monoclinic ZrO2 in P21/c, Ca on Zr's site next to Ta on Zr's site, charge -2, spin 1/2, about C1 symmetry, nucleus: Zr with 7 O at 2.06 to 2.27 Å, 3.43 Å from the atom with the most spin by HSE06 (remark: hardly checked against measurements for such a metal; the isotropic part is numerically unsure by about 3 MHz; the isotropic part lacks core polarization) => isotropic ⁹¹Zr hyperfine coupling a -10.6 MHz
hafnium zirconate in Pc, pair made of a strontium-on-hafnium substitution and a tantalum-on-hafnium substitution, polar orthorhombic phase, Hf and Zr in alternate (001) planes, charge 0, spin 1/2, about C1 symmetry, nucleus: Zr with 7 O at 2.03 to 2.29 Å, 4.01 Å from the atom with the most spin by HSE06 (remark: this charge is never the stable one; the isotropic part is numerically unsure by about 3 MHz; the isotropic part lacks core polarization) => isotropic ⁹¹Zr hyperfine coupling a -15.9 MHz